Simulation summary

| Crystal | Space group | Functional | Atomic volume [A^3/atom] |
|---|---|---|---|
| SnGe | #194 | PBE | 25.2 |